First-principles data

Ti5Ga4(11-22) [P6_3/mcm]
functional: r2SCAN
surface energy per unit area: 1.73 J m⁻²

La5AgTe4 [C2/m], (201) surface
functional: r2SCAN
surface energy per unit area: 0.63 J m⁻²